Calculated properties

Formula & System & Method & Remark & Result \\
\hline
a-InGaZnO (In:Ga:Zn = 2:1:1) & O atom (neighbours Zn at 1.87 Å (which has 4 O), In at 2.16 Å (6 O), In at 2.25 Å (5 O), In at 2.26 Å (5 O); 2.75 Å from the defect) at an O vacancy (charge +2; the missing O was bonded to 3 In and 1 Zn; nearest metals In at 2.2 Å, In at 2.2 Å, In at 2.4 Å, Zn at 2.9 Å and In at 3.6 Å) & HSE06 ΔSCF on r2SCAN geometries & not checked against measurements; a learned potential made the glass; includes a lasting rearrangement of the glass; without the cell's charged background, about 0.2 eV higher per unit of positive charge & O 1s BE shift vs. mean O BE of the defect-free film 0.63 eV \\
(0001) graphite surface & one impact of a neutral 14 eV Ar atom, incident angle 45° (0° = normal), undeflected path 1.90 Å from one C and 1.47 Å from a second, both in the top layer, sample at 0 K, depths referenced to the topmost host atom, negative outward & r2SCAN molecular dynamics & one trajectory, not a mean & potential energy change at 1.3 fs -0.03 eV; potential energy change at 9.2 fs 0.08 eV; potential energy change at 17.2 fs 0.69 eV; potential energy change at 25.5 fs 2.34 eV; potential energy change at 34.8 fs 4.62 eV; potential energy change at 39.1 fs 5.20 eV \\
non-crystalline In-Zn oxide of metal composition In:Zn = 1:1 & O atom (bonded to 1 In and 2 Zn; to 1 In and 3 Zn without the defect; 2.97 Å from the defect) at an O vacancy (charge 0; the missing O was bonded to 3 In and 1 Zn; nearest metals In at 2.0 Å, In at 2.4 Å, Zn at 2.6 Å, In at 2.8 Å and Zn at 3.4 Å) & r²SCAN & not checked against measurements; a learned potential made the glass; with the core hole its sign may differ & O 1s XPS binding energy shift (initial-state approximation) referenced to the mean of all O sites in the defect-free film -0.41 eV; initial-state oxygen 1s core-electron binding energy minus that of the same atom without the defect -0.52 eV \\
a-InGaZnO (In:Ga:Zn = 1:1:2) & In atom (bonded to 6 O; 3.66 Å from the defect) at an O vacancy holding two H (charge 0; as two H on metals; the missing O was bonded to 1 In, 1 Ga and 2 Zn; nearest metals In at 1.9 Å, Zn at 2.4 Å, Zn at 2.4 Å, Ga at 2.7 Å and Zn at 3.4 Å) & r²SCAN & not checked against measurements; a learned potential made the glass; includes a lasting rearrangement of the glass; with the core hole its sign may differ & In 1s XPS binding energy shift (initial-state approximation) referenced to the mean of all In sites in the defect-free film -0.17 eV; initial-state indium 1s core-electron binding energy minus that of the same atom without the defect 0.07 eV \\
a-InGaZnO4 (low density, 5.53 g/cc) & Ga atom (bonded to 4 O; 3.93 Å from the defect) at interstitial H (charge +1; as a hydroxyl; nearest metals Ga at 2.3 Å, Zn at 2.6 Å, Zn at 2.9 Å, Zn at 3.6 Å and Zn at 3.6 Å) & r²SCAN & not checked against measurements; a learned potential made the glass; includes a lasting rearrangement of the glass; without the cell's charged background, about 0.2 eV higher per unit of positive charge; with the core hole its sign may differ & Ga 1s XPS binding energy shift (initial-state approximation) referenced to the mean of all Ga sites in the defect-free film -0.45 eV; initial-state gallium 1s core-electron binding energy minus that of the same atom without the defect -0.09 eV \\
a 6-atom Sb cluster on monolayer WS2 & lowest form found, unreacted with the surface & GGA-PBEsol & the same calculation in r2SCAN+rVV10 missed its lab check & energy gain per atom on clustering of isolated adatoms (positive if clustering is favorable) 2.44 eV; ΔE for detaching one adatom to infinite separation on the surface 2.99 eV; cohesive energy per atom of the adsorbed cluster, including its bonding to the surface, vs. free atoms (positive = bound) 2.64 eV; reaction energy for dissociation into adsorbed fragments of 4 and 2 atoms 1.48 eV; reaction energy for dissociation into adsorbed fragments of 3 and 3 atoms 2.91 eV \\
O vacancy with added N near the amorphous Al2O3/amorphous InGaZn4O7 interface & within non-crystalline Al2O3, 5.2 Å from interface no. 1 & HSE06 & one site in one model; a metastable level; this method missed its lab check & thermodynamic transition level ε(+1/0) relative to the valence band maximum of amorphous InGaZn4O7 2.12 eV; thermodynamic transition level ε(0/-1) relative to the valence band maximum of amorphous InGaZn4O7 2.04 eV \\
gas-phase dissociative electron attachment e⁻ + InH2(NMe3) → InH2⁻ + NMe3 & - & ωB97M-V//ωB97X-D3(BJ) & not checked against measurements & reaction threshold energy from thermochemistry at 0 K -0.59 eV \\
gas-phase reaction NiCl2(NCMe) → NiCl2 + MeCN & NCMe: acetonitrile & PBE0-D3(BJ) & - & initial-state Ni-N bond length for the ligand that is lost 1.965 angstrom; sum of Wiberg-Mayer bond orders to the leaving ligand 0.29; relaxed force constant (1/compliance constant) of the scissile bond 119 N/m; Σq_Bader over the atoms of the leaving ligand, reactant state 0.10 e; electronic dissociation energy with fragments kept at their geometries in the reactant 109 kJ mol⁻¹ \\
the aqueous reaction HCl + In(OH)2(PH2)(H2O) → PH3 + InCl(OH)2(H2O) & undissociated molecules at 1 mol/L in pure water, no explicit solvent & LC-ωPBE-D3(BJ)/SMD//B3LYP-D4 & checked against only a few measurements & Gibbs free energy of reaction at 25 °C -66.9 kJ mol⁻¹ \\
TiCl4 on TiN(111) terminated by a complete O layer in the following N positions, with H on one third of the O & non-dissociative adsorption, θ = 1.08 nm⁻² & r2SCAN+rVV10 & an idealized termination & shortest Ti-O bond length between adsorbate and surface 1.90 angstrom; smallest H-acceptor separation among surface-donated O-H···Cl hydrogen bonds 1.99 angstrom; maximum adsorption-induced Ti–Cl bond length change 0.149 angstrom \\
unsupported 5-cation-layer ZrO2 (111) slab cleaved from the monoclinic P21/c phase & 5 H2O adsorbed on each surface per 49 Å² cell & r2SCAN+rVV10 & not checked against measurements; some molecules are loosely bound and turn easily; sensitive to the arrangement of H; the k-mesh can miss a band edge & bulk-referenced electron affinity (average of the two surfaces) 1.35 eV \\